First-principles data

Formula  Symmetry  System  Functional  Remark  ΔE$_{f}$ [eV]
Ti$_{3}$Nb$_{2}$Al$_{2}$C$_{3}$  R3m  neutral C-site vacancy (site 3 of 3), 40-atom cell, from the pure elements  HSE06 hybrid DFT  doubtful: it includes the strain energy of another functional's geometry  3.47